formula, space group, system, functional, site-averaged absolute magnetic moment [μ_B], largest absolute magnetic moment on any atom [μ_B]
CoAl, Pm-3m, "randomly placed Co atoms on Al sites, 2.8 per 100 lattice sites, or 6% of the Al sites, begun with parallel moments", DFT-PBEsol, 0.09, 1.65